DFT results

cubic perovskite CsCdF3 in Pm-3m, +2% biaxial strain in the (001) plane, other dimensions held; PBEsol (remark: doubtful); hole mass (harmonic mean over directions) 0.970 m_e
matlockite-type SrFCl in P4/nmm, tetragonal; PBE+D3; hole mass (harmonic mean over directions) 1.489 m_e
PbFCl-type PbFI; rev-vdW-DF2; hole mass (harmonic mean over directions) 0.804 m_e
CaZn₂As₂ in P-3m1, trigonal, external pressure of 6 GPa; WC; hole mass (harmonic mean over directions) 0.154 m_e
calcium cyanamide in R-3m, rhombohedral; r²SCAN; hole mass (harmonic mean over directions) 0.872 m_e
half-Heusler TiNiSi, +2.4% [001] uniaxial strain, lateral dimensions fixed; PBEsol; hole mass (harmonic mean over directions) 1.089 m_e; energy relative to the unstrained cell 6.481 meV/atom; uniaxial stress, positive in tension 6.375 GPa
rubidium fluorosilicate in Fm-3m, cubic; r²SCAN (remark: doubtful); hole mass (harmonic mean over directions) 8.905 m_e
CdPbS₂ in P-4m2, tetragonal; PBEsol; hole mass (harmonic mean over directions) 0.787 m_e
TiSiC₂ in P3m1, trigonal; r²SCAN; hole mass (harmonic mean over directions) 0.394 m_e
fluorite cadmium(II) fluoride in Fm-3m, cubic; WC; hole mass (harmonic mean over directions) 2.755 m_e
K4HI3 in Pm-3m; LDA (remark: doubtful); hole mass (harmonic mean over directions) 4.342 m_e
c-boron arsenide, ε_biax = -0.8% in the (111) plane; BLYP; hole mass (harmonic mean over directions) 0.238 m_e; energy relative to the unstrained cell 1.964 meV/atom; mean in-plane stress, positive in tension -2.680 GPa